Calculations on NaHgSe (C2/m, monoclinic) with WC yield a formation energy from the elements of -0.56 eV per atom.

Calculations on In2Ni3As (R-3m, rhombohedral) with r²SCAN+rVV10 (remark: doubtful: it includes the strain energy of another functional's geometry) yield a formation energy from the elements of -0.15 eV per atom.